Simulation summary

We ran DFT (PBEsol) on Ba₂CuLiSb₂ in P-6m2, No. 187 and found that its calculated smallest direct gap is 0.511 eV.
When GePdS in Pca2₁, No. 29 ((010) biaxial strain, ε = +0.75%) is calculated with hybrid DFT (HSE06), the calculated smallest direct gap is 0.906 eV, the median photon energy hν for optical transitions is 2.958 eV, the elastic strain energy is 1.540 meV atom⁻¹ and the mean in-plane normal stress in the tension-positive convention is 1.982 GPa.
We ran HSE06+D3 on C₁₈H₁₂F₄ in P-1, No. 2 (under uniaxial strain of +1% in the [010] direction) and found that its calculated smallest direct gap is 2.345 eV, its elastic strain energy is -0.144 meV atom⁻¹ and its σ_uniaxial (tensile > 0) is 0.108 GPa.
When BaLaNO in R3m, No. 160 is calculated with hybrid DFT (HSE06), the calculated smallest direct gap is 1.942 eV.
We ran RS-DDH on CH₄N₂O in P4/nmm, No. 129 and found that its calculated smallest direct gap is 8.329 eV.
We ran revTPSS on Ag₂HfRb₂Se₄ in C222, No. 21 (same cell size and shape as Rb₂Ag₂HfS₄) and found that its calculated smallest direct gap is 2.156 eV.
We ran evGW@r²SCAN on Ge₃N₄O₂Si in P1, No. 1 (under biaxial strain of +4.5% in the (001) plane, other dimensions fixed) and found that its calculated smallest direct gap is 5.262 eV.
When AlNOZn in Pmc2₁, No. 26 is calculated with DFT (PBEsol), the calculated smallest direct gap is 2.318 eV.
We ran hybrid DFT (HSE06) on tetragonal rutile O₂Sn ((100) biaxial strain, ε = -0.75%) and found that its calculated smallest direct gap is 2.993 eV, its harmonic average of the effective mass of holes over crystal directions is 1.394 m_0, its elastic strain energy is 1.405 meV atom⁻¹ and its mean in-plane normal stress in the tension-positive convention is -2.267 GPa. In experiments on unstrained O2Sn (rutile, P42/mnm), the band gap is 3.7 eV (0 K).
When F₁₄N₂Pd in I4/m, No. 87 ((001) biaxial strain, ε = +1.5%) is calculated with HSE06+D3, the calculated smallest direct gap is 4.747 eV, the elastic strain energy is -0.017 meV atom⁻¹ and the mean in-plane normal stress in the tension-positive convention is 0.328 GPa.
When HfO₆Si₂ in C2, No. 5 is calculated with PBE0, the calculated smallest direct gap is 7.931 eV.
When a nanosheet of SeTeW is calculated with HSE06@PBE, the calculated smallest direct gap is 1.765 eV.